Within DFT-PBEsol, Cu2GaInSe4 (I-4) (-1.2% biaxial strain in the (001) plane) is found to have a volume of 23 Å³/atom.